{"formula": "tetragonal SnPd2Sr5", "sg": "I4/mcm", "case": "119Sn Mössbauer effect", "xc": "r²SCAN", "δ_IS (Sn, rel. to CaSnO3 or SnO2) [mm/s]": 1.92, "ΔE_Q(Sn) [mm/s]": -0.10, "EFG V_zz (Sn) [×10²¹ V/m²]": 1.23, "asymmetry parameter η of the Sn EFG tensor": 0.00}
{"formula": "Sr4In3Sn", "sg": "Pmm2", "case": "119Sn Mössbauer spectrum", "xc": "r²SCAN", "δ_IS (Sn, rel. to CaSnO3 or SnO2) [mm/s]": 1.93, "ΔE_Q(Sn) [mm/s]": 1.02, "EFG V_zz (Sn) [×10²¹ V/m²]": -11.3, "asymmetry parameter η of the Sn EFG tensor": 0.75}